Task: estimate the ωB97M-V//ωB97X-D3(BJ) result for gaseous AlCp (name: (cyclopentadienyl)aluminium).
Answer: multiplicity of the most stable spin state 1

Task: estimate the r²SCAN+rVV10 result for the reaction In* + 3 F* + SiI4(g) → In vacancy + InF2I(g) + SiFI3(g) at a top In atom (originally bonded to 6 F) on (01-12) surface of InF3 (1.17 nm² supercell) (remark: this method missed its lab check on which materials etch).
Answer: overall ΔE per removed atom 3.45 eV

Q: What does r²SCAN molecular dynamics give for the recoil ejection of SiH2 from the surface of H-terminated Si(111) (one H per surface Si) after addition of 1.7 HCl per nm² (6.658 eV center-of-mass recoil of SiH2 along the outward normal, with its Si atom 0.93 Å below the highest atom and 2 Si-Si bonds to the substrate, cell area 1.15 nm², T = 0 K, one trajectory)?
A: The potential energy change at 8.31 fs is 0.76 eV, the potential energy change at 17.41 fs is 2.17 eV, the potential energy change at 27.21 fs is 3.60 eV, the potential energy change at 41.74 fs is 4.80 eV and the potential energy change at 64.78 fs is 5.56 eV.

Q: What does HSE06 give for Ge on the Si site in β-CSi?
A: The shortest Ge–C bond length, q = 0 is 1.95 Å and the magnitude of the Ge displacement from its lattice site for defect charge 0 is 0.00 Å.

Task: estimate the rev-vdW-DF2 with HSE06 band edges result for La on the Ge site in cristobalite-like GeSe2 (I-42d, no. 122) (using elemental reference phases for the atomic chemical potentials) (remark: not converged with the cell's size; not checked against measurements).
Answer: defect formation energy with E_F halfway between the VBM and CBM -2.37 eV and lowest-formation-energy charge state at midgap -1 e

Q: What does RPBE give for a single W adatom on Pd(111) (remark: the same calculation in r2SCAN+rVV10 missed its lab check on barriers; the program warned about an electronic state; the slab's magnetism may be an artefact)?
A: The ΔE_hop, easy direction is 0.102 eV.

Task: estimate the r²SCAN with HSE06 band edges result for interstitial Ni in HfO2 (P42/nmc) (in the growth that favours it most, with chemical potentials relative to the elements of 0 eV for Ni) (remark: a lower state may be missing; not checked against measurements).
Answer: energy of formation for net charge +4 with the electron chemical potential at the VBM -7.30 eV, energy of formation for net charge +3 with the electron chemical potential at the VBM -5.51 eV, energy of formation for net charge +2 with the electron chemical potential at the VBM -3.66 eV, energy of formation for net charge +1 with the electron chemical potential at the VBM -0.06 eV, energy of formation for net charge 0 with the electron chemical potential at the VBM 4.61 eV and energy of formation for net charge -1 with the electron chemical potential at the VBM 9.85 eV

Q: What does r²SCAN with half a core hole give for an O atom (neighbours Ga at 1.93 Å (which has 4 O), Ga at 2.00 Å (6 O), In at 2.23 Å (5 O), In at 2.55 Å (5 O); 2.48 Å from the defect) at an O vacancy (charge 0; the missing O was bonded to 1 In, 1 Ga and 2 Zn; nearest metals Zn at 1.8 Å, Ga at 1.9 Å, In at 2.0 Å, Zn at 2.5 Å and Zn at 3.7 Å) in melt-quenched amorphous InGaZnO4 (quench rate 270 K/ps) (smeared by 1 eV, energy axis anchored to the peak position measured for ZnO) (remark: such values missed their lab check; a learned potential made the glass)?
A: The oxygen K-edge photoabsorption onset (defined by σ reaching 0.25 Mb) is 530.72 eV, the O K-edge XAS centroid (528–548 eV) is 538.69 eV, the X-ray absorption peak energy E_p (O K edge, 1st of 3 peaks) is 533.6 eV, the energy position of oxygen K-edge XANES peak 2 of 3 is 537.6 eV and the O K-edge XAS peak energy E_peak (3rd of 3) is 539.4 eV.

Q: What does r2SCAN give for Al on Cu's site paired with interstitial Cu in CuAl (C2/m) (lowest such form found, cell with β = 125°)?
A: The ΔV_rel, 100-site supercell is 14.5 Å3.

Task: estimate the B3LYP-D4/C-PCM with no outer waters result for [Mn(O2)(H2O)4]+ in water (distorted octahedral, quintet, ligand bound by 2 O; ligand, in any protonation state: peroxide) (remark: spin-contaminated).
Answer: O–H bond length for the most positively charged H 0.972 Å, zero-point vibrational energy (ZPVE) 267.0 kJ mol⁻¹ and number of atoms directly bonded to the manganese atom 6

Task: estimate the r²SCAN+rVV10 result for the band of the O-H stretch of weakly hydrogen-bonded OH bonded to Ga and Si (one mode per cell) at the reacting site after the step O-H* + GaMe3 → O-GaMe2* + CH4 on (101)-oriented alpha-cristobalite SiO2 with 4.9 Q3 Si-OH surface sites per nm² (1.6 nm² surface cell) (remark: such values missed their lab check in r2SCAN+rVV10; the product may have lower forms).
Answer: harmonic frequency 3585 cm⁻¹ and harmonic frequency with H replaced by D 2612 cm⁻¹

Q: What does HISS give for O vacancy decorated with 2 H atoms near the amorphous Al2O3/amorphous SiO2 interface (0.6 Å from interface 1 on the amorphous Al2O3 side) (remark: one site in one model; includes a wider rearrangement of the stack; not checked against measurements)?
A: The total energy gain from adding 2 free H atoms, charge state +1 throughout is 4.32 eV.